{"formula": "RhSn", "sg": "Pnma", "xc": "r²SCAN", "density [g/cm^3]": 9.81, "E_compound − E_competing phases [meV atom⁻¹]": -58, "cohesive energy (E_coh) [eV atom⁻¹]": 4.84, "electronic density of states at the Fermi level N(E_F) [per eV per atom]": 0.39}
{"formula": "MgSn(BO3)2", "sg": "R-3", "xc": "r²SCAN", "density [g/cm^3]": 4.51, "E_compound − E_competing phases [meV atom⁻¹]": -22, "cohesive energy (E_coh) [eV atom⁻¹]": 5.95}
{"formula": "Hf3Fe2Si3", "sg": "Cmcm", "xc": "r²SCAN", "density [g/cm^3]": 9.86, "E_compound − E_competing phases [meV atom⁻¹]": 26, "cohesive energy (E_coh) [eV atom⁻¹]": 6.00, "electronic density of states at the Fermi level N(E_F) [per eV per atom]": 0.42}
{"formula": "K2CdZnF6", "sg": "P4/mmm", "xc": "r²SCAN", "density [g/cm^3]": 4.09, "E_compound − E_competing phases [meV atom⁻¹]": 21, "cohesive energy (E_coh) [eV atom⁻¹]": 3.70}